Simulation summary

crystal, space group, case, functional, remark, result
TiRuPtCu, Pmmm, at 6 GPa, r2SCAN+SOC, -, cell volume per atom 13 Å³ per atom
orthorhombic BeCu2PbSe4, Aem2, -, HSE06, doubtful: it includes the strain energy of another functional's geometry, formation enthalpy -0.4 eV per atom